Computed values

silicon carbide [F-43m], As on Si's site at the C core of the 90° Shockley partial, Burgers vector 1/6⟨112⟩, line along ⟨110⟩, glide plane (111), core structure: glide set, with the double-period reconstruction, one defect per 12.3 Å of line by r²SCAN (remark: this method missed its lab check in Si) -> binding energy to the dislocation in charge state +1 (positive = attractive) 0.26 eV
hexagonal lanthana, interstitial gold (Au_i) diffusion, path: the lowest for long-range travel within one plane, charge +1 by GGA-PBEsol (remark: a rival form or path lies close; not checked against measurements) -> lowest principal value of the migration dipole tensor, P_saddle − ⟨P_ground⟩ with the ground state averaged over its orientations (positive when it dilates the lattice) -5.9 eV, middle principal value of the elastic dipole difference between the transition state and the orientational average of the ground state, positive for expansion -4.4 eV, max. principal value of the migration dipole tensor, transition state minus orientational average of the ground state (> 0 for expansion) -0.8 eV